Calculated properties

AlHMe2 adsorbed on bare C54-TiSi2(001) (0.64 intact molecules per nm²) was studied in r2SCAN+rVV10 (remark: the thin slab distorts; the surface is metastable, as it has a lower form; at best metastable, as a reacted form is lower in r2SCAN+rVV10), where its largest change in C-H bond length on adsorption equals 0.017 angstrom.